Simulation summary

At the r²SCAN+D3(BJ) level, AlPOTe2Se (space group P1) (remark: doubtful: it includes the strain energy of another functional's geometry) shows a ΔH_mix relative to AlPOSe₃ (P1) and AlPOTe₃ (P1) of 4.788 meV/atom.